Simulation summary

## (11-20)-oriented CHfNZr surface (R3m), d_slab = 6.5 Å
PBEsol results
avg. NN distance r_NN: 2.130 Å
slab thickness d between the centres of the outermost atoms: 4.803 Å
shortest interatomic distance d_min: 2.093 Å